Computed values

* monoclinic Ti3B2O in #12: MACE-MPA-0 (machine-learned potential) energy of formation -1.23 eV/atom
* tetragonal ordered Ta0.625Nb0.375 in #123: SOGGA energy of formation 0.00 eV/atom
* IrNi6Au in P4/mmm: PET-OMat-S (machine-learned potential) energy of formation 0.04 eV/atom
* In2Sb2STe5, sheet: rev-vdW-DF2 (remark: doubtful: it includes the strain energy of another functional's geometry) energy of formation -0.15 eV/atom